DFT results

gaseous CHBr3⁻, doublet, anion of: tribromomethane; ωB97X-D3(BJ); least positive Hirshfeld spin population of any bromine atom: 0.10; highest bromine atomic spin population (Hirshfeld): 0.25
the asymmetric 27.8° grain boundary (2 -8 7)/(-10 4 1) (Σ13) in CsCl-type IrAl; RPBE (remark: not checked against measurements); grain boundary energy: 1.42 J/m^2
(32-53) twin boundary of WC (WC structure); RPBE (remark: not checked against measurements); grain boundary energy: 3.664 J/m^2
gaseous InMe2(NH3), name: amminedimethylindium; CCSD(T)//ωB97X-D3(BJ) (remark: not checked against measurements); vertical ionisation energy (VIE): 6.02 eV; adiabatic IE: 5.07 eV; vertical first electron affinity: 0.46 eV; adiabatic electron affinity (anion is a weakly bound complex of fragments): 1.00 eV; anion vertical detachment energy (anion consists of loosely bound fragments): 1.75 eV
the gas-phase dissociative electron attachment e⁻ + Cu(OEt) → Cu + OEt⁻; r²SCAN-D4//ωB97X-D3(BJ) (remark: not checked against measurements); thermochemical onset at 0 K: 0.99 eV
(0001) surface of β-Si3N4 bearing 6.0 chlorine atoms and 6.0 NH groups per square nanometer, reaction Cl* + SiMe3(NMe2) → NMe2* + SiMe3Cl (SiMe3(NMe2) = (dimethylamino)trimethylsilane), 1.50 nm² surface unit cell; rev-vdW-DF2//r²SCAN+rVV10 (remark: r2SCAN+rVV10 missed its lab check on barriers; the saddle covers only part of the step); reaction barrier from the adsorbed state: 3.54 eV; saddle-point energy relative to the isolated reactants: 3.15 eV
the gas-phase dissociative ionization e⁻ + TeH(vinyl) → Te(vinyl)⁺ + H + 2 e⁻; ωB97M-V//ωB97X-D3(BJ) (remark: not checked against measurements); thermochemical onset at 0 K: 10.90 eV
gaseous SeI4⁻, doublet, rearranged, anion of: selenium tetraiodide; ωB97X-D3(BJ); energy of zero-point vibrations: 0.057 eV; lowest harmonic vibrational wavenumber: 14 1/cm; highest harmonic frequency ω_max: 233 1/cm
cleavage of the Ge–O bond of Ge(OH)3-OH by HF in the presence of H3O⁺ in water, 3 more waters included explicitly, 1 mol dm⁻³ etchant with its components already associated, proceeds associatively; ωB97M-V/C-PCM//B3LYP-D4 (remark: this method missed its lab check; in ωB97M-V/SMD it lies below a neighboring minimum, so is no barrier from that side); ΔG(separated reactants → TS2) at 25 °C (H transfer): 11.3 kJ mol⁻¹
ionizing electron–BBr3(CO) collision producing BBr3 + CO⁺ + 2e in the gas phase; r²SCAN-D4//ωB97X-D3(BJ) (remark: not checked against measurements); thermochemical onset at 0 K: 14.10 eV
a-SiO2 surface, OH coverage 4.1 nm⁻², etch step (*O)SiF3 + HF(g) → *OH + SiF4(g) (HF breaking the last Si-O back bond; once the site has reacted with 1 HF), four-coordinate silicon site, initial bond distances 1.56, 1.57 and 1.57 Å to fluorine and 1.59 Å to oxygen, 1.45 nm² cell; HSE06-D3(BJ)//r²SCAN+rVV10 (remark: not checked against measurements; one patch of a glass that a learned potential made; one site of one small amorphous model; the surface is metastable, as it has a lower form); adsorption energy of the reactant in the initial state, negative when bound: -0.71 eV; ΔEr from isolated reactants to desorbed products: 0.00 eV; ΔE (separated reactants → separated products, best site): -0.12 eV; reaction energy with products still adsorbed, relative to the separated reactants: -0.30 eV; desorption energy of the product molecule: 0.30 eV
pseudomorphic Ir on Mo(110); r²SCAN+rVV10; lower principal misfit strain (positive if stretched) (against its own fcc (111)): -5.3 %; higher principal misfit strain (positive if stretched) (against its own fcc (111)): 15.9 %; biaxial misfit strain relative to bcc (110) at equal atomic volume (tensile positive): 3.3 %
indium gallium zinc oxide (InGaZnO4) (space group P2/m), Au atom occupying a Ga lattice site, chemically ordered cations, lowest-energy relaxed structure in each charge state; DFT-HSE06 (remark: not checked against measurements); P_min (q = 0), lowest principal value of the elastic dipole tensor Pij (P > 0 for expansion): 6.0 eV; intermediate principal elastic dipole component, charge 0 (sign convention: positive = expansive): 8.5 eV; largest principal value of the elastic dipole tensor in charge state 0 (positive for lattice expansion): 15.6 eV
two-Si-backed N dangling-bond trap near Si3N4 on polar-face GaN, 2.7 Å into the amorphous Si3N4 from interface 1, the Ga face, (0001), of GaN against Si3N4, total charge 0, reaction: N-H + H′2 → N-H′ + HH′; HISS (remark: one path at one site in one model; the bonds that change differ from those named; an end point may not be fully relaxed; more than one step, with one saddle converged; the path dips below its start; not checked against measurements); Ea,fwd: 0.40 eV
single gas-phase pair of neutral P and Ge atoms, lowest state found, impact parameter b = 0, vs. Ecm; scalar-relativistic CCSD(T) (remark: not checked against measurements); distance of closest approach at 1000 eV: 0.4917 Å; distance of closest approach at 3000 eV: 0.3253 Å
elementary step SiBr2Cl2* → SiBrCl2* + Br* on Si-terminated MoSi2(10-11) (hexagonal phase); rev-vdW-DF2 (remark: this method missed its lab check; the surface itself rearranges); reaction barrier measured from the adsorbed reactant: 0.60 eV; apparent activation energy relative to the gas-phase reactant: 0.10 eV
amorphous Al2O3 surface bearing 7.2 OH groups per nm², reaction Ru(tmm)(CO)3 → Ru(tmm)(CO)2* + CO (Ru(tmm)(CO)3 = tricarbonyl(trimethylenemethane)ruthenium) at a full inhibitor layer of bis(dimethylamino)dimethylsilane (bound by SiMe2(NMe2)2 + H* → SiC4H12N* + C2H7N; 1.8 per nm²), less one molecule per cell,, 1.11 nm² slab cell, gas phase at 10 Pa; transition-state theory on optB88-vdW//r²SCAN+rVV10 (remark: not checked against measurements; one patch of a glass that a learned potential made; the slab has a lower form; with estimated vibrations); kB T² d ln k_des/dT for the gaseous product at 250 °C: 0.35 eV; log10 k in s⁻¹ for the product desorption step at 250 °C: 11.2
gaseous SnF(dmamp), name: (1-dimethylamino-2-methyl-2-propoxo)fluorotin; binary-encounter-Bethe (BEB) theory on Hartree-Fock orbitals with an ωB97M-V threshold (remark: not checked against measurements); total electron impact ionisation cross-section at 70 eV: 22.5 Å²; total electron impact ionisation cross-section at 100 eV: 22.3 Å²; total electron impact ionisation cross-section at 200 eV: 18.1 Å²; total electron impact ionisation cross-section at 500 eV: 10.9 Å²; total electron impact ionisation cross-section at 1000 eV: 6.63 Å²
the gas-phase ligand exchange CoCp(CO)2 + AlH3 → CoH(CO)2 + AlH2Cp; ωB97X-D3(BJ); ΔS_rxn at 298 K and 1 bar: 64.9 J/(mol K); ZPE correction to ΔH_rxn: -6.7 kJ mol⁻¹
single gas-phase pair of neutral Y and Hf atoms, lowest electronic state found, unrestricted calculation; scalar-relativistic r²SCAN; ⟨S²⟩ at 2.4 Å: 4.04
gas-phase dissociative ionization e⁻ + RhCp(CO)(NCMe) → RhCp(NCMe) + CO⁺ + 2 e⁻, NCMe: acetonitrile; r²SCAN-D4//ωB97X-D3(BJ) (remark: not checked against measurements); thermochemical onset at 0 K: 16.30 eV
an extra Ru atom in organosilicate glass (SiCOH) with CH2 as a quarter of its bridges, mean over cells' lowest sites; DD-PBE0 on r²SCAN geometries (remark: not checked against measurements; the glass is a bond-switching model); (+2/+1) thermodynamic transition level above the valence band edge: 2.15 eV
amorphous In-Ga-Zn oxide (In:Ga:Zn = 1:1:4), O atom (bonded to 1 In, 1 Ga and 2 Zn; 3.96 Å from the defect) at interstitial H (charge -1; as a hydroxyl; nearest metals Zn at 2.4 Å, Zn at 2.4 Å, Ga at 3.1 Å, In at 3.4 Å and Ga at 3.4 Å); DFT-r2SCAN (remark: not checked against measurements; a learned potential made the glass; metals trap two of the electrons, and in HSE06 such forms are almost never as stable as charge +1; without the cell's charged background, about 0.2 eV higher per unit of positive charge; with the core hole its sign may differ); O 1s binding energy shift in the initial-state approximation, relative to the O mean in the pristine film: 0.80 eV; initial-state contribution to the O 1s binding energy shift, referenced to the same atom with no defect present: 0.06 eV
interstitial hydrogen in amorphous indium gallium zinc oxide (In:Ga:Zn = 1:2:1), N = 171 atoms, sample 6; HISS (remark: a learned potential made the glass; not checked against measurements); (+1/-1) transition level below the conduction band minimum (most stable site for each charge state, hydride only for charge -1): -0.43 eV; depth of the thermodynamic transition level ε(+1/-1) below the CBM, using the most stable site for each charge: -0.21 eV
amorphous HfO2 surface bearing 6.7 OH groups per nm², reaction SiMe3(NEt2) → SiMe3* + NEt2* (SiMe3(NEt2) = (diethylamino)trimethylsilane), 1.19 nm² surface unit cell; rev-vdW-DF2//r²SCAN+rVV10 (remark: r2SCAN+rVV10 missed its lab check on barriers; one patch of a glass that a learned potential made); reaction barrier from the adsorbed state: 1.71 eV; saddle-point energy relative to the isolated reactants: 0.79 eV
the gas-phase reaction Al(acac)(CH3)2 → Al(CH3)2 + acac, acac: acetylacetonate; a collision-limit estimate on CCSD(T)//PBE0-D3(BJ) with Lindemann falloff (remark: not checked against measurements); decadic logarithm of the maximum rate coefficient in s⁻¹ at 300 °C in 100 Pa of N2: -31.5
an adatom of C on free-standing monolayer 1T-SnS2; DFT-HSE06 (remark: depends on the cell's size; the same atoms are lower as another defect; such values missed their lab check); (−1/−2) thermodynamic transition level above the valence band edge: 3.18 eV; (−1/−2) thermodynamic transition level below the conduction band edge: -0.65 eV; (-1/-2) charge transition level relative to the vacuum level: -4.27 eV
gaseous Hdmpd, name: 2,4-dimethyl-1,3-pentadiene; ωB97X-D3(BJ); energy of zero-point vibrations: 4.643 eV
the midpoint of the slip by 1/6[11-2] on (111) in a random fcc Au0.917Sn0.083 alloy, without segregation; DFT-r2SCAN (remark: rough); increase in separation across the fault, along the fault normal: 0.09 Å
La on Al's site in a stack of amorphous Al2O3 between TiN(001) electrodes, 3.0 Å from the electrode's outer plane at interface 1, at a site bonded to 4 O, 8.6×10¹³ per cm²; DFT-HSE06 (remark: one site in one model); Bader charge transfer from defect to electrode, in electrons gained by the electrode: 0.00; atoms-in-molecules (AIM) net charge on the lanthanum atom: 2.16 e
Ce-alloyed polar Pca2₁ Hf0.5Zr0.5O2 with Ce on 6.25% of cation sites, (001) epitaxial film, biaxial strain of +1%, alloy modelled by one Hf15Zr15Ce2O64 SQS, spatially uniform switching via a tetragonal structure; r²SCAN+rVV10 (remark: the tetragonal structure is no minimum here, so the path may pass by others); transition-state cell volume normalized per cation site: 34.52 Å3; calculated energy gap (at the transition state): 2.65 eV
splitting of a free, rearranged ZnCl(O2CH)⁺ ion into neutral Zn(O2CH) and a singly charged chlorine cation; ωB97M-V//ωB97X-D3(BJ) (remark: not checked against measurements); D(0 K): 6.64 eV